According to SG4, the He_i^0 defect in AuAg2GeSe4 (I-4, No. 82) (32-atom cell) has an electronic density of states near the Fermi level (within about 0.4 eV) of 0.478 states/eV per atom.